{"formula": "CaAgVO4", "sg": "Pnma", "xc": "r2SCAN", "phonon frequency ω of the mode with the highest Raman intensity [cm-1]": 861, "percentage share of the strongest Raman line in the spectrum's area": 46, "absolute Raman efficiency of the dominant peak [×10⁻⁹ per cm per sr]": 720, "total Raman efficiency S_tot [×10⁻⁹ per cm per sr]": 1600, "average electronic contribution to the dielectric constant": 4.09}
{"formula": "tetragonal iron trigallide", "sg": "#136", "xc": "r2SCAN", "phonon frequency ω of the mode with the highest Raman intensity [cm-1]": 189, "percentage share of the strongest Raman line in the spectrum's area": 41, "absolute Raman efficiency of the dominant peak [×10⁻⁹ per cm per sr]": 40000, "total Raman efficiency S_tot [×10⁻⁹ per cm per sr]": 96000, "average electronic contribution to the dielectric constant": 22.20}
{"formula": "tetragonal AlGaMgTe₄", "sg": "#82", "xc": "r2SCAN+rVV10 and r2SCAN", "phonon frequency ω of the mode with the highest Raman intensity [cm-1]": 100, "percentage share of the strongest Raman line in the spectrum's area": 44, "absolute Raman efficiency of the dominant peak [×10⁻⁹ per cm per sr]": 4400, "total Raman efficiency S_tot [×10⁻⁹ per cm per sr]": 10000, "average electronic contribution to the dielectric constant": 7.08}
{"formula": "magnesium metagermanate ilmenite", "xc": "r2SCAN", "phonon frequency ω of the mode with the highest Raman intensity [cm-1]": 714, "percentage share of the strongest Raman line in the spectrum's area": 77, "absolute Raman efficiency of the dominant peak [×10⁻⁹ per cm per sr]": 100, "total Raman efficiency S_tot [×10⁻⁹ per cm per sr]": 130, "average electronic contribution to the dielectric constant": 3.38}
{"formula": "Sr2Al2GeO7", "sg": "P21", "xc": "r2SCAN", "phonon frequency ω of the mode with the highest Raman intensity [cm-1]": 570, "percentage share of the strongest Raman line in the spectrum's area": 33, "absolute Raman efficiency of the dominant peak [×10⁻⁹ per cm per sr]": 44, "total Raman efficiency S_tot [×10⁻⁹ per cm per sr]": 130, "average electronic contribution to the dielectric constant": 2.89}
{"formula": "tetragonal SrSiP₂", "sg": "#122", "xc": "r2SCAN", "phonon frequency ω of the mode with the highest Raman intensity [cm-1]": 218, "percentage share of the strongest Raman line in the spectrum's area": 26, "absolute Raman efficiency of the dominant peak [×10⁻⁹ per cm per sr]": 760, "total Raman efficiency S_tot [×10⁻⁹ per cm per sr]": 3000, "average electronic contribution to the dielectric constant": 8.50}
{"formula": "monoclinic ordered Mg₀.₅Cd₀.₅Se", "sg": "#8", "xc": "r2SCAN+rVV10 and r2SCAN", "phonon frequency ω of the mode with the highest Raman intensity [cm-1]": 55, "percentage share of the strongest Raman line in the spectrum's area": 46, "absolute Raman efficiency of the dominant peak [×10⁻⁹ per cm per sr]": 210, "total Raman efficiency S_tot [×10⁻⁹ per cm per sr]": 450, "average electronic contribution to the dielectric constant": 5.17}
{"formula": "monoclinic SnMgNd₂O₆", "sg": "#14", "xc": "r2SCAN", "phonon frequency ω of the mode with the highest Raman intensity [cm-1]": 652, "percentage share of the strongest Raman line in the spectrum's area": 23, "absolute Raman efficiency of the dominant peak [×10⁻⁹ per cm per sr]": 87, "total Raman efficiency S_tot [×10⁻⁹ per cm per sr]": 370, "average electronic contribution to the dielectric constant": 4.11}